Simulation summary

crystal; system; method; result
gaseous Mg(NEt2)(OH)⁺; doublet, cation of: (diethylamido)(hydroxo)magnesium; ωB97X-D3(BJ); "Mg–N interatomic distance 2.041 Å; Mg–O interatomic distance 1.730 Å; θ(N–Mg–O) 175 deg"
gaseous Mg(NHMe)2; name: bis(methylamido)magnesium; ωB97X-D3(BJ); "centre-to-ligand Mg–N distance 1.893 Å; N–Mg–N interatomic angle 179 deg"
gaseous Mg(iPr-amd); name: (N,N'-diisopropylacetamidinato)magnesium; ωB97X-D3(BJ); "centre-to-ligand Mg–N distance 2.063 Å; N–Mg–N interatomic angle 66 deg"